Simulation summary

optB86b-vdW gives C54 titanium disilicide a density of states within about 0.2 eV of the Fermi level of 0.374 states/eV per atom.

DFT-PBE gives Fe2OSe in I-4m2 (remark: not the ground state; doubtful: it includes the strain energy of another functional's geometry) a formation energy of -0.31 eV per atom.